KLu2F7 in Cmmm; DFT (r2SCAN); formation energy: -4.13 eV/atom
Al$_3$PtTa$_2$ in P6$_3$/mmc; DFT (r2SCAN); formation energy: -0.70 eV/atom
C9H10N2 in P21; r²SCAN+rVV10; formation energy: -0.03 eV/atom
ordered Ta$_{0.5}$Nb$_{0.5}$Mn in Fm-3m; DFT (r2SCAN); formation energy: -0.05 eV/atom
La$_8$NSe$_4$S$_3$ in R-3m; r²SCAN+rVV10; formation energy: -2.24 eV/atom
NaO$_8$ in R-3m; DFT (r2SCAN); formation energy: -0.28 eV/atom
In$_4$MnCaO$_8$ in R3m; r²SCAN+U; formation energy: -2.10 eV/atom
Ti10AuSb5 in I422; DFT (r2SCAN); formation energy: -0.57 eV/atom
Cr$_3$Cu$_2$AsS$_8$ in R-3m; DFT (r2SCAN); formation energy: -0.72 eV/atom
Mn7ZnN2 in P4/mmm; DFT (r2SCAN); formation energy: -0.36 eV/atom
EuPd3 in Pm-3m; DFT (r2SCAN); formation energy: -0.57 eV/atom
Ga$_2$ZnRh$_2$Mg in P-3m1; DFT (r2SCAN); formation energy: -0.50 eV/atom
δ-germanium(IV) sulfide; r²SCAN+rVV10; formation energy: -0.40 eV/atom; vs observed: GeS2 (phase not stated): formation enthalpy -125.4 kJ/mol, or -0.4332 eV/atom (298 K)
BaPdZn2Ga in Imm2; DFT (r2SCAN); formation energy: -0.44 eV/atom
IrNa$_4$SbO$_6$ in C2; DFT (r2SCAN); formation energy: -1.62 eV/atom
InPd$_4$La$_2$Si$_3$ in P-4m2; DFT (r2SCAN); formation energy: -0.88 eV/atom
Sr4NpN4 in C2/m; r²SCAN+rVV10; formation energy: -1.10 eV/atom
Fe5Te4 in C2/m; DFT (r2SCAN); formation energy: -0.07 eV/atom
C$_{12}$H$_{26}$Cl$_2$N$_2$O$_4$Pd in P-1; r²SCAN+rVV10; formation energy: -0.32 eV/atom
SnY in Cmcm; DFT (r2SCAN); formation energy: -0.82 eV/atom
BeLuTlF$_6$ in P2$_1$/m; DFT (r2SCAN); formation energy: -3.59 eV/atom
Pt$_2$MnMg in P4/mmm; DFT (r2SCAN); formation energy: -0.81 eV/atom
SrZnBi2 in I4/mmm; r²SCAN+rVV10; formation energy: -0.54 eV/atom
Bi$_2$Ba$_3$F$_{12}$ in P1; DFT (r2SCAN); formation energy: -3.42 eV/atom
C$_{16}$H$_{24}$N$_2$NiO$_{10}$S$_2$ in P-1; r²SCAN+rVV10; formation energy: -0.43 eV/atom
Ni$_3$CoY$_2$Ge$_4$ in P-4m2; DFT (r2SCAN); formation energy: -0.68 eV/atom
SmSeCl in Pmmn; r²SCAN+rVV10; formation energy: -2.39 eV/atom
SnCe$_2$O$_2$ in I4/mmm; DFT (r2SCAN); formation energy: -2.74 eV/atom
ordered FeI$_{2.5}$Br$_{0.5}$ in P1; r²SCAN+U+rVV10; formation energy: -0.27 eV/atom
C₄H₆CdClN₂O₄P in P1̄; r²SCAN+rVV10; formation energy: -0.77 eV/atom
ordered Rb$_{0.25}$K$_{0.75}$Br in Cmmm; r²SCAN+rVV10; formation energy: -1.98 eV/atom
ZnNi$_4$Sc in F-43m; DFT (r2SCAN); formation energy: -0.38 eV/atom